Calculated properties

Compound; Space group; Case; Theory; Remark; Result
hexagonal Tm2Co7B3; P6/mmm; -; r2SCAN; -; degree of spin polarisation at the Fermi energy in per cent (4f moments omitted) -41
La2CuAlS5; Cmc21; -; r2SCAN + spin-orbit coupling; -; intrinsic thermopower at 600 K with a scattering rate proportional to the density of states -664 μV K⁻¹
tetragonal Ti2CoAg; P4/mmm; -; r2SCAN + spin-orbit coupling; -; "MCA constant -0.17 MJ/m³; magnetocrystalline anisotropy energy -0.063 meV per magnetic atom"
trigonal Ba3MgSi2O8; P-3; at 300 K; r2SCAN; -; cutoff frequency for 50% of the phonon heat transport 96 cm⁻¹
hexagonal La2AuAl3; P63/mmc; -; r2SCAN; -; "magnitude of the Au quadrupole coupling constant 2.10 MHz; highest NQR transition frequency for Au 1.05 MHz"
triclinic Ba4TiN4; P-1; Ta_Ti; r2SCAN with HSE06 band edges; further charges may be stable; ε(+/0) − E_v 1.66 eV
monoclinic Li5OsO6; C2/m; -; r2SCAN shifted to the HSE06 gap; -; RI at 589 nm 1.35
zinc-blende GeSi; F-43m; Pd on Ge's site; HSE06; -; "ε(0/-) − E_v 0.76 eV; E_c − ε(0/-) 0.34 eV"
Ba3ZnON2; P4/mmm; -; r2SCAN with HSE06 band edges; -; "p-type pinning level above the valence band edge 1.02 eV; E_C − E_F at the n-type dopability limit 0.03 eV"
orthorhombic Cr2NiRh6; Fmmm; -; r2SCAN + spin-orbit coupling; -; "Cr orbital moment for magnetization along the b axis 0.005 μB; Cr orbital moment for magnetization along the a axis 0.017 μB; Ni orbital moment for magnetization along the a axis 0.040 μB"
monoclinic Eu2(CN2)Br2; C2/m; -; r2SCAN + spin-orbit coupling; -; "Eu orbital moment for magnetization along [403] -0.010 μB; Eu orbital moment for magnetization along the b axis -0.010 μB"
hexagonal Ni3RuRh3; P63/m; -; r2SCAN + spin-orbit coupling; -; "ruthenium orbital moment m_orb for S ∥ c -0.006 μB; rhodium orbital moment m_orb for S ∥ c 0.013 μB; Rh orbital moment for magnetization along the a axis 0.013 μB"
BAs(111)B [F-43m] on BeS(111)A [F-43m], coincidence cell 4; -; -; HSE06; not checked against measurements; conduction band offset of the film with respect to the substrate -0.50 eV
orthorhombic Rb2RhSe2; Immm; -; r2SCAN+rVV10 shifted to the HSE06 gap; -; RI at 589 nm 1.60
hexagonal MoN2; P63/mmc; V_Mo; HSE06; -; "ε(3-/4-) − E_v 1.36 eV; E_c − ε(3-/4-) 0.22 eV"
rhombohedral Pd3AuSn6; R-3m; 197Au Mössbauer spectrum; r2SCAN; -; "nuclear quadrupole splitting of Au -2.23 mm/s; EFG tensor eigenvalue V_zz for Au -21.0 ×10²¹ V/m²; gold electric field gradient (EFG) asymmetry parameter 0.00"
tetragonal SrCuBiAs; P4/nmm; -; r2SCAN+rVV10; -; daylight transmittance of a 10 nm film 58 %
orthorhombic PaIrS4; Cccm; 193Ir Mössbauer spectrum; r2SCAN; -; "nuclear quadrupole splitting of Ir -0.95 mm/s; EFG tensor eigenvalue V_zz for Ir -5.89 ×10²¹ V/m²; iridium electric field gradient (EFG) asymmetry parameter 0.51"
MnRhIr2; I4/mmm; -; r2SCAN + spin-orbit coupling; -; "manganese orbital moment m_orb for S ∥ c 0.035 μB; rhodium orbital moment m_orb for S ∥ c -0.015 μB"
monoclinic Ba8RhAg2Au; P2/m; 197Au Mössbauer spectrum; r2SCAN; -; "nuclear quadrupole splitting of Au 0.89 mm/s; EFG tensor eigenvalue V_zz for Au 7.45 ×10²¹ V/m²; gold electric field gradient (EFG) asymmetry parameter 0.88"
orthorhombic BaCoSi2; Pmmn; -; r2SCAN; -; daylight transmittance of a 10 nm film 39 %
β-As2Te3; R-3m; electrons; HSE06 + spin-orbit coupling; -; (PF/τ)_max (300 K) 17 ×10¹⁰ W/(m K² s)
monoclinic Mg8Ir2Au; C2/m; 197Au Mössbauer spectrum; r2SCAN; -; "nuclear quadrupole splitting of Au 1.94 mm/s; EFG tensor eigenvalue V_zz for Au 15.9 ×10²¹ V/m²; gold electric field gradient (EFG) asymmetry parameter 0.99"
monoclinic HfMo2O8; C2/c; Mo_Hf; r2SCAN with HSE06 band edges; further charges may be stable; "ε(2+/+) − E_v 2.43 eV; ε(+/0) − E_v 3.03 eV"
rhombohedral Ba6IrPt2Au; R3; -; r2SCAN; -; "magnitude of the Au quadrupole coupling constant 106 MHz; highest NQR transition frequency for Au 53.2 MHz"
orthorhombic Y3AgAu; Cmcm; 197Au Mössbauer spectrum; r2SCAN; -; "nuclear quadrupole splitting of Au -0.24 mm/s; EFG tensor eigenvalue V_zz for Au -2.19 ×10²¹ V/m²; gold electric field gradient (EFG) asymmetry parameter 0.33"
monoclinic BaBiAuTe3; P21/m; -; r2SCAN+rVV10; -; "EFG tensor eigenvalue V_zz for Au 6.62 ×10²¹ V/m²; gold electric field gradient (EFG) asymmetry parameter 0.79; magnitude of the Au quadrupole coupling constant 87.6 MHz; highest NQR transition frequency for Au 48.1 MHz"
trigonal Ce2H2BrCl3; P3m1; -; r2SCAN+rVV10 shifted to the HSE06 gap; -; "lowest photon energy with direct absorption coefficient α_dir ≥ 1 μm⁻¹ 4.18 eV; theoretical energy difference ΔE (absorption onset minus band gap) 0.06 eV; lowest photon energy with direct absorption coefficient α_dir ≥ 10 μm⁻¹ 4.36 eV; coefficient of direct absorption for 589 nm light 0.00 per μm; theoretical maximum power conversion efficiency of a 0.5 μm thick solar cell from direct absorption 0.0 %"
monoclinic Ga2TiO5; P21; holes; r2SCAN + spin-orbit coupling; -; (PF/τ)_max (900 K) 16 ×10¹⁰ W/(m K² s)
CaMn2B6; Immm; -; r2SCAN + spin-orbit coupling; -; "Mn orbital moment for magnetization along the b axis 0.010 μB; manganese orbital moment m_orb for S ∥ c -0.003 μB"
CaCu5-type GdCo5; -; -; r2SCAN; -; "worst-axis resistivity scaling figure of merit ρ_0 × λ 12.1 ×10⁻¹⁶ Ω m²; transport spin polarisation 37 %"
CrVS3; P21/m; -; HSE06; -; theoretical lowest direct bandgap 1.40 eV